Simulation summary

clean W(110) surface, C atom (in C4F3; bonded to F and C, and to 2 W of the surface) of reacted hexafluorobutadiene (split into 3 × F (on W) and C4F3 (on W)), adsorbate coverage of 0.88 per nm² by RPBE ΔSCF on r2SCAN+rVV10 geometries (remark: its lab check passed, but had no case like this; other products may be lower) => core-level C 1s binding energy (from the Fermi level, calibrated to one measured line) 285.28 eV
MgO(111) (hydroxylated, bridging OH: 13.1 nm⁻²), C atom (bonded to 3 H and Al; one of 2 alike) of intact adsorbed AlMe2Cl, adsorbate coverage of 1.09 per nm² by PBEsol ΔSCF on r2SCAN+rVV10 geometries (remark: its lab check passed, but had no case like this) => core-level C 1s binding energy (from the vacuum level of the adsorbate-free surface, calibrated to one measured line) 286.64 eV
non-crystalline Al₂O₃ carrying 7.2 fluorine atoms per nm² of surface, C atom (bonded to 3 H and C; C-C 1.54 Å; one of 2 alike) of intact adsorbed AlEt3, adsorbate coverage of 0.90 per nm² by PBEsol ΔSCF on r2SCAN+rVV10 geometries (remark: its lab check passed, but had no case like this; one small patch, and a learned potential made the glass; the surface is metastable, as it has a lower form; partly dissociated, with a bond stretched by over 18%; a bond of the surface opens) => core-level C 1s binding energy (from the vacuum level of the adsorbate-free surface, calibrated to one measured line) 290.35 eV
metal-insulator-metal stack (monoclinic HfO₂(001), TaC(001) electrodes), mean line of the regular C atoms inside the electrode in a stack by r2SCAN ΔSCF (remark: one small model of the interface) => core-level C 1s binding energy (from the Fermi level, calibrated to one measured line) 283.01 eV
am-SiO₂ with a surface OH concentration of 4.1 per nm², C atom (in C8H18N2W; bonded to N and 3 C; one of 2 alike) of the adsorbed product of the step O-H* + O-W(NtBu)2(NMe2)* → (O)2W(NtBu)2* + HNMe2 (earlier: W(NtBu)2(NMe2)2 binds at O-H and loses NMe2 as HNMe2), adsorbate coverage of 0.69 per nm² by HSE06 ΔSCF on r2SCAN+rVV10 geometries (remark: its lab check passed, but had no case like this; one small patch, and a learned potential made the glass; the surface is metastable, as it has a lower form; the product may have lower forms) => core-level C 1s binding energy (from the vacuum level of the adsorbate-free surface, calibrated to one measured line) 291.13 eV
0.25 ML O(hcp)/Ru(0001)-(2×2), C atom (in CH3; bonded to 3 H, and to Ru of the surface; one of 2 alike) of reacted GaMe3 (split into CH3Ga (on Ru) and 2 × CH3 (on Ru)), adsorbate coverage of 0.99 per nm² by PBEsol ΔSCF on r2SCAN+rVV10 geometries (remark: its lab check passed, but had no case like this; other products may be lower) => core-level C 1s binding energy (from the Fermi level, calibrated to one measured line) 282.58 eV
(1̄11)-oriented monoclinic HfO₂ after surface hydroxylation (2.3 × 10¹⁴ terminal and 2.3 × 10¹⁴ bridging OH groups/cm²), C atom (in C3H7Cl2Si; bonded to 3 H and C) of reacted Si(nPr)Cl3 (split into C3H7Cl2Si (on Hf and O) and Cl (on Hf)), adsorbate coverage of 0.76 per nm² by r2SCAN ΔSCF on r2SCAN+rVV10 geometries (remark: its lab check passed, but had no case like this; other products may be lower) => core-level C 1s binding energy (from the vacuum level of the adsorbate-free surface, calibrated to one measured line) 289.48 eV
bare Ge(100), with buckled dimers (p(2×2)), C atom (bonded to 2 C and N) of intact adsorbed aniline, coverage 0.78 per nm² by PBEsol ΔSCF on r2SCAN+rVV10 geometries (remark: less sure, as electrons probably drifted into a level that the hole pulls down) => core-level C 1s binding energy (from the vacuum level of the adsorbate-free surface, calibrated to one measured line) 291.11 eV
gaseous trichloro(propyl)silane (Si(nPr)Cl3), C atom (bonded to 2 H, C and Si), isolated molecular species by PBEsol ΔSCF on r2SCAN+rVV10 geometries => core-level C 1s binding energy (from the vacuum level, calibrated to one measured line) 290.70 eV, core-level C 1s binding-energy shift (relative to C bonded to 4 H in gaseous CH4) -0.14 eV
bare C54-phase TiSi₂(001), C atom (in C8H21N2Si; bonded to 3 H and C; one of 6 alike) of reacted SiH2(NHtBu)2 (split into C8H21N2Si (on Si and Ti) and H (on Si)), adsorbate coverage of 0.64 per nm² by r2SCAN ΔSCF on r2SCAN+rVV10 geometries (remark: its lab check passed, but had no case like this; the thin slab distorts; the surface is metastable, as it has a lower form; other products may be lower; the hole is probably overscreened in this small cell) => core-level C 1s binding energy (from the Fermi level, calibrated to one measured line) 285.32 eV
GaN(101̄0) with one NH₂ on each surface Ga atom and one H on each surface N atom, C atom (in C3H9Si; bonded to 3 H and Si; one of 3 alike) of the adsorbed product of the step N-H* + SiMe3(NMe2) → N-SiMe3* + HNMe2, adsorbate coverage of 1.01 per nm² by PBEsol ΔSCF on r2SCAN+rVV10 geometries (remark: its lab check passed, but had no case like this; the product may have lower forms) => core-level C 1s binding energy (from the vacuum level of the adsorbate-free surface, calibrated to one measured line) 288.26 eV
hydroxylated wurtzite ZnO(0001), with 5.6 bridging OH per nm², C atom (in C2H5O; bonded to 3 H and C) of reacted EtOH (split into C2H5O (on Zn) and H (on O)), coverage 0.92 per nm² by r2SCAN ΔSCF on r2SCAN+rVV10 geometries (remark: the slab has an unscreened polarization field; the slab's own field lowers the top's lines by roughly 0.2 eV against the substrate's; other products may be lower) => core-level C 1s binding energy (from the vacuum level of the adsorbate-free surface, calibrated to one measured line) 288.25 eV